Calculated properties

MnFePd3Ni3 (space group P4mm), neutral Pd(Fe) defect, vs. pure elements, 32 atoms/cell | r²SCAN | ΔEf: 0.84 eV
Hf8C3N3S2 (space group P-3m1), neutral V(C) defect (site 2 of 2), vs. pure elements, 48 atoms/cell | mBEEF (remark: doubtful: it includes the strain energy of another functional's geometry) | ΔEf: 2.30 eV
In3GaTe2Se2 (space group Pm), neutral V(In) defect (next to 1 Ga, 1 Se and 2 Te), vs. pure elements, 32 atoms/cell | r2SCAN+D3(BJ) | ΔEf: 2.37 eV
Cd8S7Se (space group P3m1), neutral V(S) defect (site 5 of 7), vs. pure elements, 48 atoms/cell | MACE-MPA-0 (machine-learned potential) | ΔEf: 2.70 eV
HfCuZn (space group P-6m2), neutral Zn(Cu) defect, vs. pure elements, 36 atoms/cell | PBEsol | ΔEf: -0.07 eV
Sn5S6Se4 (space group P3m1), neutral S-on-Se antisite (site 2 of 4), 45-atom cell, from the pure elements | LDA (remark: doubtful: it includes the strain energy of another functional's geometry) | ΔEf: -0.29 eV
CsCu2Cl2I (space group P21/m), neutral Cl(i) defect, vs. pure elements, 24 atoms/cell | MACE-MPA-0+D3(BJ) (machine-learned potential) | ΔEf: -0.30 eV
Cu9ZnGa2 (space group P4/mmm), neutral Zn vacancy, 48-atom cell, from the pure elements | GAM (remark: doubtful: it includes the strain energy of another functional's geometry) | ΔEf: 1.64 eV
PtPdTe2Se2 (space group Pc), neutral Pd-on-Te antisite (next to 1 Pd, 2 Pt and 1 Se), 24-atom cell, from the pure elements | optPBE-vdW (remark: doubtful: it includes the strain energy of another functional's geometry) | ΔEf: 0.57 eV
Ca2Pt4GaSn3 (space group P-4m2), neutral H(i) defect, vs. pure elements, 30 atoms/cell | r²SCAN | ΔEf: 0.07 eV
Ca2NbN3 (space group Cmc21), neutral H(i) defect, vs. pure elements, 36 atoms/cell | r2SCAN+rVV10 (remark: doubtful: it includes the strain energy of another functional's geometry) | ΔEf: 1.47 eV
Al5BN3As3 (space group P3m1), neutral B(Al) defect (site 1 of 5), vs. pure elements, 48 atoms/cell | PBEsol | ΔEf: 3.12 eV
Hf3Se4Te2 (space group C2/m), neutral V(Hf) defect (next to 3 Se and 3 Te), vs. pure elements, 27 atoms/cell | HSE06+D3(BJ) (remark: doubtful: it includes the strain energy of another functional's geometry) | ΔEf: 5.37 eV
Ga2Al4N3As3 (space group P3m1), neutral N vacancy (next to 4 Al), 36-atom cell, from the pure elements | optB88-vdW (remark: doubtful: it includes the strain energy of another functional's geometry) | ΔEf: 3.43 eV
TiTaSn4 (space group I4/mcm), neutral Sn(i) defect, vs. pure elements, 24 atoms/cell | r²SCAN | ΔEf: 2.08 eV
Mg3Y3PtCuZn (space group P3), neutral Pt-on-Mg antisite, 27-atom cell, from the pure elements | r²SCAN | ΔEf: -1.40 eV
Au7AgIn6Sn2 (space group Pmm2), neutral Au(In) defect (site 4 of 4), vs. pure elements, 32 atoms/cell | r²SCAN | ΔEf: 0.66 eV
AuAg12Sn3 (space group Amm2), neutral V(Ag) defect (site 6 of 7), vs. pure elements, 32 atoms/cell | PET-OMAD-S (machine-learned potential) | ΔEf: 0.72 eV
Y6ScGaN8 (space group R-3m), neutral V(Y) defect (site 2 of 3), vs. pure elements, 48 atoms/cell | optPBE-vdW (remark: doubtful: it includes the strain energy of another functional's geometry) | ΔEf: 8.75 eV
CaLa6Te8 (space group I4/mmm), neutral H(i) defect, vs. pure elements, 30 atoms/cell | mBEEF (remark: doubtful: it includes the strain energy of another functional's geometry) | ΔEf: -0.01 eV
Ti2Ru3Ir3Al4 (space group Imm2), neutral Al(Ru) defect (site 2 of 3), vs. pure elements, 24 atoms/cell | BEEF-vdW | ΔEf: 1.54 eV
CoNiAs (space group P-62m), neutral Ni(As) defect (next to 3 Co and 6 Ni), vs. pure elements, 27 atoms/cell | SevenNet-0 (machine-learned potential) (remark: doubtful: it relaxed to a cell whose proportions differ from the given one's by over 8%) | ΔEf: 1.41 eV
sodium lanthanum titanate (space group R3), neutral V(Ti) defect (site 2 of 2), vs. pure elements, 40 atoms/cell | PET-OMat-S (machine-learned potential) | ΔEf: 14.39 eV
Hf2GeSb (space group P63/mmc), neutral V(Ge) defect, vs. pure elements, 32 atoms/cell | r2SCAN+SOC (remark: doubtful: it includes the strain energy of another functional's geometry) | ΔEf: 3.68 eV